DFT results

low-density amorphous InGaZnO4 (5.24 g/cm³), Ga atom (bonded to 4 O; 3.29 Å from the defect) at interstitial H (charge -1; as a hydroxyl; nearest metals Zn at 2.6 Å, In at 2.7 Å, In at 2.7 Å, Ga at 3.0 Å and Ga at 3.3 Å)
functional: r²SCAN
remark: not checked against measurements; a learned potential made the glass; metals trap two of the electrons, and in HSE06 such forms are almost never as stable as charge +1; includes a lasting rearrangement of the glass; without the cell's charged background, about 0.2 eV higher per unit of positive charge; with the core hole its sign may differ
initial-state Ga 1s binding-energy shift (relative to its element's mean in the defect-free film): -0.04 eV
initial-state Ga 1s binding-energy shift (relative to the same atom without the defect): -0.22 eV